{"compound": "rhodium (Rh)", "space_group": "Fm-3m", "system": "freestanding 0.44-nm-thick (111)-oriented thin film, thickness 2 ML, temperature 300 K, current direction [1-21]", "method": "PBEsol on rescaled r2SCAN geometries", "remark": "not checked against measurements; the relaxation wasn't fully converged", "width-normalised Sharvin conductance GSh/W [G₀/nm]": 11.6, "specific ballistic conductance Gb/A [×10¹⁵ S/m²]": 2.06, "specific ballistic conductance (G/A) divided by its bulk value": 0.887, "fraction of bulk conductivity at the same constant scattering time": 0.671}
{"compound": "iridium (Ir)", "space_group": "Fm-3m", "system": "freestanding 4-nm-thick (111)-oriented thin film, thickness 18 ML, temperature 300 K, current direction [10-1]", "method": "DFT (r2SCAN)", "remark": "not checked against measurements; a lower magnetic state may have been missed", "width-normalised Sharvin conductance GSh/W [G₀/nm]": 91.7, "specific ballistic conductance Gb/A [×10¹⁵ S/m²]": 1.77, "specific ballistic conductance (G/A) divided by its bulk value": 0.884, "fraction of bulk conductivity at the same constant scattering time": 0.756}
{"compound": "ruthenium aluminide (RuAl)", "space_group": "Pm-3m", "system": "freestanding 2.95-nm-thick (110)-oriented thin film, 14-atomic-layer slab, ordered F adsorption on the top side at a coverage of 7.9 × 10¹⁴ atoms/cm², conduction along [1-10] at 300 K", "method": "RPBE on rescaled r2SCAN geometries", "remark": "not checked against measurements; functionals differ widely on its moments", "ballistic Landauer conductance per unit width at μ − EF = -0.2 eV [G₀/nm]": 37.0, "ballistic Landauer conductance per unit width at μ − EF = -0.1 eV [G₀/nm]": 33.8, "ballistic Landauer conductance per unit width at μ − EF = +0.1 eV [G₀/nm]": 29.3, "ballistic Landauer conductance per unit width at μ − EF = +0.2 eV [G₀/nm]": 25.8}
{"compound": "MoP", "space_group": "P-6m2", "system": "free-standing 1.75 nm thick (0001) film, 11 atomic layers, both faces Mo-terminated, with 5.5 H atoms/nm² adsorbed in an ordered layer on the top face, 300 K, current along [11-20]", "method": "RPBE on rescaled r2SCAN geometries", "remark": "not checked against measurements", "width-normalised Sharvin conductance GSh/W [G₀/nm]": 12.3, "specific ballistic conductance Gb/A [×10¹⁵ S/m²]": 0.544, "specific ballistic conductance (G/A) divided by its bulk value": 0.900, "fraction of bulk conductivity at the same constant scattering time": 0.512, "ballistic conductance relative to the clean film along the same crystal direction": 0.912}